Simulation summary

formula, case, method, Bader partial charge on the reacting W atom in the transition-state structure [e], Bader partial charge on the reacting Si atom in the transition-state structure [e], Bader partial charge on the reacting Cl atom in the transition-state structure [e]
pristine W(110), "reaction Si(nPr)Cl3 → SiC3H7Cl* + Cl* + Cl* (in which further bonds part too; Si(nPr)Cl3 = trichloro(propyl)silane), 1.13 nm² of surface per supercell", r²SCAN+rVV10, 0.09, 2.80, -0.79